Computed values

HISS + one-dimensional multiphonon theory with HSE06 coupling predicts that W on Hf's site in HfO2 (Pca21) (net spin 0 μB at charge -4 and 1 μB at charge -5) (remark: one charge is never the lowest (negative U); an unsure charge correction; the repulsion is overstated; such values missed their lab check badly, and real capture can be far faster) has a direct nonradiative multiphonon electron capture cross section at T = 300 K, initial charge state -4 of 9.2e-23 cm².
DD-r2SCAN + one-dimensional multiphonon theory with HSE06 coupling predicts that the Al_Si-C_Si complex in beta-Si3N4 (P63/m, No. 176) (total spin moment of 1 μB in the 0 charge state and 0 μB in the -1 charge state, with a metastable structure in the 0 charge state) (remark: from an extrapolated curve; near or past the s-wave limit, so it only shows fast capture; such values missed their lab check badly, and real capture can be far faster) has a hole capture cross section by direct multiphonon emission at 300 K for the defect in charge state -1 of 4.4e-14 cm².